Relaxed structures from a DFT study of N on O's site in amorphous In-Ga oxide (In:Ga = 1:5)

They can include metastable forms and reference structures, such as a clean host or a free molecule. Learned potentials proposed many of the starting structures, and made any amorphous part.

A periodic cell (Ga60In12NO107, net moment 1 μB), relaxed in r2SCAN:
180
Lattice="13.1346 0 0 0 13.1346 0 0 0 13.1346" pbc="T T T"
O 9.3 1.705 0.076
O 3.859 9.573 0.148
O 6.693 9.696 0.125
Ga 0.605 6.456 0.173
O 1.067 12.659 0.502
O 11.934 10.67 0.75
Ga 10.698 7.484 0.834
O 9.598 8.968 0.764
O 9.691 5.997 0.858
Ga 2.189 9.3 0.856
O 7.609 4.632 1.002
O 8.789 11.456 1.024
Ga 0.033 3.402 1.129
O 4.946 7.078 1.11
Ga 3.106 2.085 1.202
O 1.518 7.638 1.297
O 6.879 0.654 1.363
O 0.135 5.235 1.477
In 6.466 2.981 1.576
Ga 10.006 2.056 1.716
In 5.432 9.125 1.704
O 4.351 3.238 1.849
O 3.454 0.382 1.908
Ga 5.177 12.822 1.872
O 1.462 2.501 1.957
O 11.702 2.698 1.96
Ga 1.958 12.412 2.054
Ga 8.68 10.005 2.227
Ga 8.234 12.746 2.193
Ga 8.942 5.092 2.326
O 2.146 10.528 2.284
O 11.727 7.961 2.361
Ga 11.795 9.898 2.451
O 5.304 11.056 2.45
O 7.414 8.763 2.739
O 9.215 3.299 2.827
Ga 4.289 6.567 2.767
O 9.645 0.585 2.863
N 2.747 5.464 3.001
In 0.873 6.458 3.09
O 10.541 5.508 3.275
O 10.211 10.413 3.263
O 4.563 8.257 3.441
O 1.216 0.036 3.541
Ga 3.837 3.937 3.495
O 7.828 11.494 3.521
O 5.587 0.135 3.703
O 6.426 3.033 3.677
O 7.799 5.871 3.663
Ga 1.234 1.997 3.774
O 12.919 10.114 3.816
In 11.111 3.649 3.945
Ga 11.038 7.116 3.91
Ga 1.551 9.78 3.888
O 5.039 5.301 4.023
Ga 6.088 11.519 4.119
Ga 7.906 7.667 4.168
O 1.838 7.986 4.214
O 2.947 2.608 4.344
O 0.033 3.319 4.39
Ga 6.711 4.654 4.528
O 9.659 8.143 4.482
O 12.605 6.441 4.669
Ga 9.815 0.604 4.757
O 11.1 1.85 5.126
Ga 9.957 10.317 5.118
In 6.229 1.459 5.163
Ga 5.019 8.629 5.185
O 5.062 10.489 5.322
Ga 1.455 12.577 5.338
O 8.314 1.523 5.434
O 1.847 10.714 5.438
O 6.674 7.885 5.526
O 1.139 1.323 5.672
O 9.763 12.159 5.666
O 9.91 4.399 5.85
O 3.261 13.085 5.925
Ga 2.109 7.462 5.977
Ga 3.115 1.877 6.074
Ga 12.724 2.335 6.057
O 11.418 9.563 6.104
O 3.885 7.687 6.242
O 12.961 12.045 6.223
O 6.307 12.589 6.179
O 4.847 2.461 6.33
O 7.17 4.129 6.264
Ga 12.806 5.619 6.341
O 8.531 9.964 6.33
Ga 8.765 3.06 6.356
Ga 0.084 10.17 6.396
O 1.486 5.773 6.497
Ga 4.566 11.925 6.5
O 1.035 8.574 6.925
O 12.434 3.952 6.994
O 9.158 7.248 6.955
In 8.091 11.866 7.047
Ga 9.96 5.623 7.23
Ga 10.688 8.284 7.19
O 3.993 5.187 7.293
O 11.597 6.642 7.277
O 2.236 2.847 7.47
In 7.496 8.457 7.457
O 12.449 1.485 7.744
In 5.634 3.97 7.781
Ga 2.339 4.676 7.803
O 9.449 2.309 7.9
Ga 12.768 12.823 7.856
Ga 4.447 6.972 7.96
O 5.488 8.604 8.139
O 6.621 1.858 8.228
O 4.271 11.362 8.216
O 0.037 10.216 8.373
O 1.345 12.922 8.538
In 11.339 3.003 8.668
O 5.915 5.962 8.668
Ga 1.461 8.891 8.749
O 3.617 0.778 8.812
Ga 1.942 1.571 8.775
O 9.905 4.777 8.84
O 2.835 7.415 8.813
O 10.336 9.222 8.786
O 7.212 10.57 8.833
O 8.567 12.776 8.852
Ga 8.241 1.456 8.976
O 11.452 12.199 8.984
Ga 5.404 10.157 9.092
Ga 5.172 1.549 9.346
O 7.994 7.575 9.32
Ga 2.809 12.015 9.318
Ga 11.665 10.398 9.362
O 1.85 4.891 9.548
O 2.441 10.148 9.744
O 5.008 3.341 9.773
O 12.234 4.296 10.101
O 0.645 7.824 10.08
O 1.139 2.216 10.243
Ga 6.809 6.452 10.175
Ga 9.444 8.198 10.194
Ga 8.271 11.441 10.208
Ga 10.749 5.303 10.393
Ga 2.096 6.568 10.388
O 10.943 7.119 10.406
O 10.957 1.765 10.486
Ga 11.188 13.098 10.593
O 8.192 1.891 10.755
O 5.456 0.609 10.864
Ga 0.737 3.965 10.904
O 4.847 10.32 10.857
Ga 12.357 8.115 11.142
O 11.745 9.862 11.146
O 2.599 12.577 11.091
O 7.138 4.961 11.227
O 8.699 9.657 11.157
O 9.844 12.037 11.189
Ga 3.115 9.575 11.424
Ga 5.55 3.939 11.465
O 6.013 7.6 11.462
Ga 9.7 2.531 11.616
O 3.101 7.679 11.577
O 7.243 11.979 11.628
O 12.684 12.661 11.575
O 9.848 4.368 11.744
O 1.154 5.63 11.812
Ga 3.996 0.28 11.902
O 8.666 7.123 11.867
In 1.065 0.986 11.973
O 4.296 5.132 11.973
Ga 7.522 8.499 12.188
In 7.113 0.856 12.256
Ga 5.824 11.004 12.276
Ga 4.564 6.841 12.427
O 1.355 9.923 12.441
O 0.287 2.949 12.523
O 3.025 1.705 12.567
Ga 8.447 5.373 12.601
O 6.028 2.615 12.699
In 10.104 10.637 12.691
Ga 0.142 11.304 12.736
O 12.2 7.413 12.83
O 4.953 12.386 13.131

A periodic cell (Ga60In12NO107, net moment 1 μB), relaxed in HSE06:
180
Lattice="13.1346 0 0 0 13.1346 0 0 0 13.1346" pbc="T T T"
O 9.313 1.703 0.072
O 6.681 9.687 0.104
Ga 0.602 6.451 0.172
O 3.852 9.553 0.155
O 1.066 12.677 0.519
O 11.922 10.685 0.744
Ga 10.698 7.48 0.827
O 9.632 8.981 0.773
O 9.688 5.999 0.855
Ga 2.184 9.306 0.863
O 7.614 4.629 0.999
O 8.795 11.445 1.024
Ga 0.042 3.4 1.134
O 4.956 7.081 1.104
Ga 3.102 2.071 1.218
O 1.503 7.644 1.291
O 6.871 0.639 1.352
O 0.156 5.231 1.48
In 6.457 2.997 1.571
Ga 10.015 2.044 1.709
In 5.442 9.122 1.697
O 3.457 0.37 1.914
O 11.708 2.688 1.95
O 4.348 3.222 1.863
Ga 5.177 12.81 1.867
O 1.468 2.505 1.971
Ga 1.954 12.413 2.067
Ga 8.682 9.999 2.224
Ga 8.228 12.736 2.181
Ga 8.947 5.087 2.32
O 2.144 10.532 2.289
O 11.715 7.959 2.355
Ga 11.769 9.893 2.435
O 5.306 11.046 2.443
O 7.428 8.752 2.73
O 9.233 3.295 2.808
Ga 4.321 6.563 2.763
O 9.628 0.583 2.859
N 2.76 5.485 2.991
In 0.892 6.47 3.079
O 10.543 5.491 3.271
O 10.196 10.389 3.279
O 4.59 8.248 3.438
Ga 3.818 3.943 3.488
O 7.815 11.491 3.506
O 1.223 0.045 3.553
O 5.587 0.124 3.702
O 6.458 3.02 3.661
O 7.801 5.863 3.658
Ga 1.229 1.998 3.785
O 12.905 10.135 3.775
In 11.106 3.636 3.928
Ga 11.047 7.098 3.897
Ga 1.522 9.788 3.885
O 5.048 5.28 4.001
Ga 6.082 11.512 4.109
Ga 7.921 7.66 4.161
O 1.826 7.999 4.221
O 2.932 2.632 4.358
O 0.014 3.303 4.387
Ga 6.717 4.639 4.514
O 9.673 8.105 4.504
O 12.621 6.421 4.638
Ga 9.796 0.612 4.752
In 6.231 1.452 5.145
O 11.087 1.849 5.114
Ga 9.97 10.337 5.132
Ga 5.027 8.631 5.182
O 5.059 10.493 5.319
Ga 1.447 12.586 5.348
O 8.303 1.533 5.436
O 1.816 10.722 5.431
O 6.691 7.91 5.516
O 1.133 1.331 5.68
O 9.736 12.169 5.659
O 9.897 4.395 5.849
O 3.255 13.088 5.935
Ga 2.112 7.474 5.98
Ga 3.117 1.879 6.076
Ga 12.706 2.332 6.053
O 11.429 9.578 6.109
O 3.892 7.683 6.234
O 6.308 12.584 6.183
O 4.857 2.448 6.317
O 7.156 4.126 6.257
Ga 12.811 5.612 6.317
O 12.968 12.054 6.254
Ga 8.751 3.065 6.363
O 8.559 9.963 6.361
Ga 0.094 10.182 6.428
O 1.484 5.787 6.506
Ga 4.567 11.93 6.501
O 1.062 8.594 6.938
O 12.43 3.953 6.982
O 9.153 7.243 6.984
In 8.08 11.858 7.052
Ga 9.973 5.624 7.215
O 11.593 6.649 7.221
Ga 10.676 8.29 7.17
O 3.991 5.184 7.305
O 2.256 2.845 7.482
In 7.497 8.45 7.452
O 12.419 1.491 7.738
In 5.626 3.969 7.771
Ga 2.335 4.68 7.805
O 9.435 2.326 7.91
Ga 12.774 12.843 7.876
Ga 4.448 6.975 7.957
O 5.496 8.609 8.128
O 6.62 1.858 8.244
O 4.263 11.36 8.214
O 0.043 10.209 8.389
O 1.353 12.941 8.547
In 11.331 3.006 8.663
O 5.918 5.963 8.653
O 3.633 0.779 8.828
Ga 1.971 1.579 8.795
O 9.933 4.782 8.825
O 2.844 7.417 8.822
Ga 1.47 8.89 8.763
O 10.352 9.208 8.782
O 7.201 10.59 8.839
O 8.569 12.774 8.842
Ga 8.241 1.451 8.976
O 11.478 12.197 9.009
Ga 5.4 10.159 9.088
O 7.981 7.594 9.329
Ga 2.806 12.015 9.325
Ga 5.18 1.557 9.363
Ga 11.666 10.392 9.366
O 1.84 4.898 9.545
O 5.024 3.35 9.77
O 2.447 10.148 9.756
O 12.228 4.275 10.11
O 0.644 7.825 10.087
Ga 6.806 6.449 10.161
Ga 9.445 8.202 10.186
Ga 8.268 11.45 10.208
O 1.163 2.221 10.258
Ga 10.749 5.293 10.39
Ga 2.089 6.569 10.388
O 10.93 7.108 10.415
O 10.944 1.757 10.481
Ga 11.19 13.095 10.61
O 8.193 1.876 10.758
O 5.447 0.632 10.891
Ga 0.736 3.965 10.907
O 4.851 10.315 10.857
Ga 12.347 8.103 11.138
O 8.692 9.657 11.149
O 11.728 9.841 11.14
O 2.596 12.589 11.088
O 7.137 4.971 11.223
O 9.848 12.023 11.187
O 5.998 7.59 11.441
Ga 3.118 9.57 11.435
Ga 5.558 3.945 11.465
Ga 9.696 2.528 11.613
O 3.098 7.674 11.578
O 7.237 11.996 11.622
O 12.683 12.678 11.6
O 9.833 4.365 11.731
O 1.153 5.628 11.812
Ga 3.987 0.276 11.912
O 8.651 7.131 11.875
In 1.066 0.995 11.981
O 4.308 5.126 11.995
Ga 7.494 8.5 12.146
In 7.109 0.866 12.257
Ga 5.828 11.011 12.267
Ga 4.561 6.839 12.426
O 0.297 2.947 12.53
O 1.36 9.949 12.458
O 3.021 1.691 12.589
Ga 8.445 5.38 12.599
O 6.047 2.63 12.703
In 10.101 10.632 12.688
O 12.198 7.399 12.823
Ga 0.145 11.324 12.762
O 4.939 12.37 13.13

A periodic cell (Ga60In12NO107, charge -1), relaxed in r2SCAN:
180
Lattice="13.1346 0 0 0 13.1346 0 0 0 13.1346" pbc="T T T"
O 9.322 1.692 0.076
O 6.701 9.704 0.145
Ga 0.57 6.456 0.22
O 3.843 9.595 0.157
O 1.031 12.657 0.506
O 9.501 8.961 0.694
O 11.901 10.675 0.721
Ga 10.654 7.503 0.803
O 9.66 6.01 0.864
Ga 2.168 9.297 0.857
O 7.618 4.608 1.006
O 8.787 11.473 1.021
Ga 0.044 3.419 1.137
O 4.987 7.093 1.113
Ga 3.114 2.069 1.229
O 1.431 7.686 1.314
O 6.877 0.65 1.363
O 0.003 5.241 1.484
In 6.47 2.967 1.597
Ga 10.036 2.044 1.712
In 5.423 9.109 1.714
O 3.432 0.339 1.896
O 4.401 3.107 1.944
Ga 5.164 12.814 1.875
O 1.454 2.472 1.952
O 11.74 2.647 1.968
Ga 1.927 12.399 2.056
Ga 8.651 10.016 2.215
Ga 8.23 12.756 2.198
Ga 8.94 5.091 2.338
O 11.64 8.012 2.323
O 2.131 10.527 2.285
Ga 11.775 9.916 2.429
O 5.304 11.048 2.45
N 2.764 5.42 2.734
O 9.268 3.302 2.813
Ga 4.228 6.539 2.758
O 7.421 8.76 2.758
O 9.646 0.584 2.868
In 1.004 6.323 3.124
O 10.186 10.416 3.243
O 10.536 5.517 3.285
O 4.553 8.241 3.44
O 1.2 0.035 3.548
Ga 3.708 4.015 3.458
O 7.816 11.502 3.518
O 5.57 0.131 3.703
O 6.604 2.993 3.688
O 7.819 5.871 3.681
Ga 1.231 1.994 3.774
O 12.894 10.168 3.782
In 11.13 3.657 3.928
Ga 11.074 7.125 3.88
Ga 1.512 9.77 3.878
O 5.059 5.255 4.005
Ga 6.076 11.516 4.12
Ga 7.93 7.663 4.183
O 1.81 7.997 4.226
O 2.928 2.618 4.348
O 0.042 3.33 4.395
Ga 6.705 4.64 4.518
O 9.691 8.142 4.507
O 12.634 6.427 4.634
Ga 9.828 0.603 4.76
In 6.235 1.466 5.147
O 11.112 1.851 5.12
Ga 9.971 10.3 5.102
Ga 5.016 8.613 5.17
O 5.056 10.482 5.325
Ga 1.447 12.576 5.34
O 1.823 10.709 5.432
O 8.325 1.481 5.484
O 6.683 7.899 5.53
O 1.132 1.321 5.683
O 9.782 12.147 5.651
O 9.914 4.384 5.854
O 3.252 13.083 5.93
Ga 2.116 7.464 5.968
Ga 3.112 1.887 6.064
Ga 12.724 2.341 6.06
O 11.438 9.566 6.101
O 12.96 12.047 6.239
O 6.305 12.583 6.169
O 4.852 2.442 6.342
O 7.172 4.123 6.273
Ga 12.808 5.623 6.316
O 3.89 7.692 6.258
O 8.548 9.964 6.332
Ga 8.76 3.052 6.359
Ga 0.102 10.171 6.424
O 1.483 5.784 6.521
Ga 4.563 11.923 6.496
O 1.055 8.573 6.944
O 12.442 3.96 6.994
O 9.146 7.243 6.957
In 8.102 11.878 7.021
Ga 9.959 5.621 7.219
O 11.591 6.645 7.242
Ga 10.676 8.285 7.165
O 3.991 5.188 7.312
O 2.24 2.853 7.478
In 7.491 8.468 7.458
O 12.445 1.495 7.752
In 5.636 3.973 7.779
Ga 2.334 4.686 7.823
O 9.453 2.321 7.914
Ga 12.771 12.836 7.862
Ga 4.449 6.972 7.975
O 6.627 1.848 8.234
O 5.488 8.604 8.156
O 4.272 11.369 8.218
O 0.051 10.215 8.389
O 1.343 12.93 8.552
In 11.342 3.02 8.67
O 5.914 5.965 8.69
O 3.616 0.778 8.826
Ga 1.946 1.58 8.784
O 9.916 4.789 8.839
O 2.847 7.409 8.843
Ga 1.48 8.879 8.764
O 10.334 9.226 8.767
O 7.209 10.576 8.821
O 8.574 12.774 8.837
Ga 8.248 1.453 8.978
O 11.45 12.199 8.975
Ga 5.402 10.162 9.097
Ga 5.177 1.548 9.347
O 7.993 7.58 9.312
Ga 2.81 12.02 9.327
Ga 11.663 10.395 9.352
O 1.856 4.895 9.575
O 2.454 10.15 9.75
O 5.017 3.338 9.771
O 12.239 4.304 10.109
O 0.661 7.826 10.1
Ga 6.812 6.473 10.194
Ga 9.447 8.198 10.18
Ga 8.268 11.442 10.192
O 1.145 2.223 10.254
Ga 10.752 5.313 10.398
Ga 2.113 6.567 10.43
O 10.957 7.128 10.369
O 10.963 1.77 10.481
Ga 11.19 13.103 10.581
O 8.199 1.881 10.761
O 5.454 0.61 10.867
Ga 0.738 3.976 10.926
O 4.852 10.327 10.863
Ga 12.36 8.117 11.143
O 8.706 9.661 11.144
O 11.743 9.866 11.136
O 2.6 12.576 11.102
O 7.151 4.963 11.226
O 9.839 12.051 11.174
Ga 3.119 9.584 11.439
Ga 5.561 3.945 11.462
O 6.059 7.615 11.502
Ga 9.706 2.528 11.619
O 3.123 7.689 11.595
O 7.247 11.978 11.619
O 12.686 12.668 11.558
O 9.857 4.365 11.747
O 1.142 5.644 11.845
O 8.698 7.109 11.842
Ga 3.996 0.281 11.911
O 4.314 5.163 11.924
In 1.065 0.994 11.988
In 7.106 0.855 12.26
Ga 7.588 8.501 12.251
Ga 5.836 10.997 12.281
Ga 4.591 6.853 12.45
O 1.346 9.932 12.433
O 0.286 2.952 12.528
O 3.027 1.702 12.585
Ga 8.448 5.362 12.605
O 6.037 2.625 12.698
In 10.084 10.653 12.675
Ga 0.127 11.303 12.719
O 12.161 7.406 12.815
O 4.972 12.39 13.128

A periodic cell (Ga60In12NO107, charge -1), relaxed in HSE06:
180
Lattice="13.1346 0 0 0 13.1346 0 0 0 13.1346" pbc="T T T"
O 9.329 1.692 0.071
O 6.685 9.69 0.113
Ga 0.577 6.45 0.216
O 3.838 9.577 0.159
O 1.036 12.677 0.523
O 9.573 8.983 0.732
O 11.895 10.696 0.722
Ga 10.67 7.496 0.809
O 9.669 6.01 0.86
Ga 2.165 9.304 0.861
O 7.622 4.615 1.003
O 8.786 11.458 1.025
Ga 0.05 3.413 1.139
O 4.988 7.098 1.101
Ga 3.111 2.06 1.244
O 1.431 7.688 1.304
O 6.868 0.636 1.352
O 0.031 5.235 1.481
In 6.455 2.992 1.589
Ga 10.039 2.032 1.706
In 5.437 9.104 1.705
O 3.438 0.332 1.904
O 4.393 3.107 1.949
Ga 5.166 12.803 1.871
O 1.458 2.476 1.964
O 11.74 2.641 1.956
Ga 1.928 12.404 2.07
Ga 8.665 10.006 2.217
Ga 8.221 12.744 2.189
Ga 8.95 5.088 2.329
O 11.652 8.003 2.331
O 2.132 10.532 2.289
Ga 11.754 9.91 2.418
O 5.315 11.037 2.441
O 7.438 8.75 2.746
O 9.281 3.3 2.793
N 2.773 5.446 2.766
Ga 4.249 6.538 2.752
O 9.627 0.582 2.865
In 1.017 6.345 3.11
O 10.543 5.5 3.282
O 10.179 10.398 3.267
O 4.582 8.235 3.433
Ga 3.702 4.023 3.456
O 7.809 11.499 3.512
O 1.211 0.045 3.559
O 5.571 0.119 3.703
O 6.614 2.984 3.668
O 7.828 5.862 3.677
O 12.886 10.196 3.746
Ga 1.229 2 3.784
In 11.126 3.641 3.911
Ga 11.083 7.105 3.875
Ga 1.488 9.783 3.876
O 5.077 5.242 3.981
Ga 6.074 11.508 4.112
Ga 7.943 7.655 4.173
O 1.796 8.015 4.232
O 2.918 2.638 4.359
O 0.021 3.312 4.393
Ga 6.715 4.627 4.502
O 9.703 8.106 4.523
O 12.65 6.406 4.612
Ga 9.807 0.61 4.756
In 6.237 1.459 5.127
O 11.097 1.849 5.109
Ga 9.983 10.324 5.123
Ga 5.024 8.614 5.165
O 5.052 10.484 5.319
Ga 1.44 12.586 5.35
O 1.797 10.72 5.425
O 8.313 1.495 5.479
O 6.701 7.924 5.518
O 1.126 1.329 5.69
O 9.755 12.159 5.654
O 9.902 4.38 5.855
O 3.247 13.086 5.94
Ga 2.118 7.474 5.968
Ga 3.116 1.889 6.064
Ga 12.706 2.336 6.055
O 11.448 9.578 6.108
O 3.897 7.684 6.245
O 6.308 12.574 6.171
O 4.862 2.427 6.327
O 7.159 4.116 6.262
Ga 12.813 5.614 6.298
O 12.968 12.053 6.269
Ga 8.749 3.056 6.365
O 8.576 9.962 6.365
Ga 0.111 10.182 6.449
O 1.48 5.798 6.53
Ga 4.564 11.927 6.495
O 12.438 3.958 6.985
O 9.145 7.239 6.987
O 1.085 8.595 6.954
In 8.09 11.867 7.032
Ga 9.972 5.621 7.206
O 11.589 6.651 7.195
Ga 10.668 8.29 7.151
O 3.986 5.182 7.323
O 2.26 2.848 7.489
In 7.493 8.459 7.454
O 12.416 1.498 7.744
In 5.627 3.967 7.762
Ga 2.328 4.686 7.821
O 9.438 2.334 7.922
Ga 12.777 12.852 7.883
Ga 4.449 6.972 7.965
O 5.496 8.607 8.144
O 6.625 1.842 8.248
O 4.263 11.364 8.213
O 0.054 10.207 8.403
O 1.352 12.948 8.561
In 11.334 3.018 8.665
O 5.925 5.963 8.652
O 3.634 0.776 8.843
Ga 1.976 1.585 8.803
O 9.942 4.792 8.824
O 2.857 7.413 8.849
Ga 1.487 8.88 8.776
O 10.352 9.21 8.77
O 7.197 10.595 8.83
O 8.578 12.77 8.832
Ga 8.247 1.446 8.979
O 11.477 12.195 9.004
Ga 5.398 10.162 9.09
O 7.981 7.598 9.325
Ga 2.809 12.02 9.332
Ga 5.186 1.554 9.364
Ga 11.667 10.388 9.359
O 1.843 4.901 9.567
O 5.036 3.348 9.764
O 2.458 10.15 9.761
O 12.23 4.281 10.118
O 0.654 7.825 10.1
Ga 6.803 6.459 10.165
Ga 9.448 8.203 10.179
Ga 8.264 11.451 10.197
O 1.17 2.227 10.267
Ga 10.751 5.3 10.395
Ga 2.101 6.568 10.423
O 10.938 7.113 10.393
O 10.946 1.761 10.479
Ga 11.189 13.099 10.602
O 8.198 1.867 10.762
O 5.445 0.637 10.897
Ga 0.737 3.974 10.926
O 4.856 10.323 10.86
Ga 12.35 8.104 11.141
O 8.692 9.661 11.138
O 11.723 9.842 11.132
O 2.598 12.589 11.098
O 7.145 4.976 11.222
O 9.844 12.032 11.178
Ga 3.122 9.578 11.447
Ga 5.565 3.95 11.46
O 6.017 7.599 11.453
Ga 9.699 2.527 11.616
O 3.11 7.684 11.594
O 7.239 11.997 11.616
O 12.684 12.685 11.586
O 9.835 4.365 11.733
O 1.141 5.64 11.839
Ga 3.987 0.278 11.922
O 4.316 5.15 11.943
O 8.669 7.128 11.864
In 1.066 1.002 11.995
Ga 7.519 8.5 12.17
In 7.103 0.867 12.264
Ga 5.836 11.008 12.273
Ga 4.574 6.845 12.445
O 1.35 9.96 12.45
O 0.295 2.949 12.532
O 3.023 1.689 12.606
Ga 8.444 5.377 12.604
O 6.057 2.642 12.702
In 10.081 10.643 12.679
Ga 0.132 11.326 12.748
O 12.17 7.396 12.814
O 4.953 12.375 13.128
